DFT results

gaseous Pt(CO)2, name: dicarbonylplatinum; B2GP-PLYP-D3(BJ)//ωB97X-D3(BJ) (remark: this method's mean absolute error is over its lab check's limit); IE_ad: 9.17 eV
cyclo[C(CH<sub>2</sub>CH<sub>2</sub>)CHCHCHCH]_ads → cyclo[C(CHCH<sub>2</sub>)CHCHCHCH]_ads + H_ads at the molybdenum (110) surface; RPBE//rev-vdW-DF2 (remark: not checked against measurements); surface reaction energy ΔE, each adsorbate in its own cell: -0.80 eV
GaMe3 adsorbed on Si(111), with one H on each top Si atom, coverage 0.87 per nm², intact; r2SCAN+rVV10; net charge of the adsorbed species by Bader partitioning: -0.03 e; vacuum-level change caused by the adsorbate: 0.15 eV
Rh_2 on β-Si<sub>3</sub>N<sub>4</sub>(10-10) (4.5 NH<sub>2</sub> nm⁻² and 4.5 NH nm⁻²), lowest in energy among the heaped or upright isomers; r2SCAN+rVV10 (remark: may include a change of the surface itself; an atom lies within the surface); minimum Rh–Rh distance within the cluster: 2.34 angstrom; distance to the nearest surface N atom: 2.01 angstrom; overall charge state of the cluster from Bader charge analysis: -0.24 e; Hirshfeld-partitioned net spin moment on the supported cluster: 0.0 μ_B; adhesion energy relative to the free cluster frozen in its supported geometry (positive = bound): 2.43 eV
ytterbium-doped zinc blende AlN, 4.17 at.% on the cation sublattice, relaxed lattice parameters and positions (zero stress), one Al<sub>46</sub>Yb<sub>2</sub>N<sub>48</sub> SQS, no configurational averaging; GGA-PBEsol (remark: the same calculation in HSE06 missed its lab check; 4f levels left out); calculated E<sub>gap</sub> (counting any defect levels): 3.09 eV
elementary step SiCl* → Cl* + Si* on the (111) surface of NiSi terminated by both Ni and Si; harmonic transition-state theory on RPBE//rev-vdW-DF2; log10 of the forward rate coefficient in s⁻¹ at 200 °C: 4.2; log10 of the forward rate coefficient in s⁻¹ at 300 °C: 5.6; log10 of the forward rate coefficient in s⁻¹ at 400 °C: 6.6; log10 of the reverse rate constant in s⁻¹ at 300 °C, per site at unit coverages: 2.8
CdCl2-type cobalt dichloride; rev-vdW-DF2 (remark: open d shells are described poorly without a U; only collinear orders in a small cell were searched); M<sub>tot</sub> per f.u.: 0.00 μ_B; maximum magnetic moment on an individual atom: 2.50 μ_B [experimental value: ordered moment = 3.1 μB (rhombohedral, for Co, neutron diffraction)]
germanium-I, ruthenium at a substitutional site; HSE (remark: an unsure finite-size correction; spin-orbit coupling matters here, and is left out; less sure for a partly filled d or f shell; this method missed its lab check); charge-state transition level (0/1−) referenced to the VBM: 0.57 eV; charge-state transition level (0/1−) under the CBM: 0.19 eV
polar orthorhombic (Pca21) HfO<sub>2</sub> with Ta on 12.5% of the cation sites and N on 6.25% of the anion sites, fully relaxed, one Hf<sub>28</sub>Ta<sub>4</sub>O<sub>60</sub>N<sub>4</sub> special quasirandom structure (SQS), single-domain, x_1 along the long axis and x_3 along P, with P referenced to fluorite; GGA-PBEsol (remark: not checked against measurements); piezoelectric modulus e<sub>33</sub>: -1.14 C/m2; piezoelectric modulus e<sub>31</sub>: -1.74 C/m2; piezoelectric modulus e<sub>32</sub>: -1.44 C/m2; piezoelectric modulus e<sub>15</sub>: -0.32 C/m2; piezoelectric modulus e<sub>24</sub>: 0.72 C/m2
monoclinic (P21/c) Hf0.5Zr0.5O2 with Si on 6.25% of the cation sites, stress-free, one quasi-random Hf15Zr15Si2O64 cell; r2SCAN+rVV10; CN_eff(O): 3.1; mean bond length around O: 2.076 angstrom
(2×2)-O_fcc/Ir(111) at θ_O = 0.25, F atom (bonded to W, and to Ir of the surface; one of 2 alike) of intact adsorbed WF6, surface coverage 0.98 nm⁻²; r2SCAN ΔSCF on r2SCAN+rVV10 geometries (remark: its lab check passed, but had no case like this; partly dissociated, with a bond stretched by over 18%; a bond of the surface opens); binding energy of the F 1s photoemission line (zero at the Fermi level, calibrated using one measured line): 683.11 eV
SiF<sub>3</sub>I(a) → SiF<sub>3</sub>(a) + I(a) on the Si-terminated (111) face of CoSi<sub>2</sub>; harmonic transition-state theory on optB88-vdW//rev-vdW-DF2 (remark: the same calculation in rev-vdW-DF2 missed its lab check on barriers); log10 of the forward rate coefficient in s⁻¹ at 200 °C: 6.7; log10 of the forward rate coefficient in s⁻¹ at 300 °C: 7.7; log10 of the forward rate coefficient in s⁻¹ at 400 °C: 8.4; log10 of the reverse rate constant in s⁻¹ at 300 °C, per site at unit coverages: -3.0; log10 of the reaction probability per incident gas molecule at 300 °C: -5.2